We ran r²SCAN on ordered Mg<sub>0.125</sub>Hg<sub>0.875</sub>S<sub>0.5</sub>Se<sub>0.5</sub> (P3m1) (remark: doubtful) and found that its formation energy is -0.37 eV/atom.

When Ge7 S5 Se2 (R-3m) is calculated with r²SCAN, the formation energy is -0.14 eV/atom.

We ran MACE-MPA-0 (machine-learned potential) on Fe3 Ge4 Mn1 Y2 (C222) and found that its formation energy is -0.48 eV/atom.

When Al3 As2 B1 P2 (Cmm2) is calculated with PET-OMat-S (machine-learned potential), the formation energy is -0.32 eV/atom.

We ran PET-OMat-S (machine-learned potential) on CsHg2InTe4 (I222) and found that its formation energy is -0.45 eV/atom.

When Mo1 Pt3 Si5 (P3m1) is calculated with HSE (remark: doubtful: it includes the strain energy of another functional's geometry), the formation energy is -0.37 eV/atom.

When S8 Ta2 V1 W1 (Imm2) is calculated with LDA, the formation energy is -1.29 eV/atom.

We ran GGA-PBEsol on Cs1 F6 Hg1 Li1 (P-31c) and found that its formation energy is -1.79 eV/atom.